Simulation summary

Crystal; Symmetry; Method; Cell volume per atom [Å^3/atom]
rhombohedral Sc₄RhCu₂Al; R3̄m; r²SCAN; 18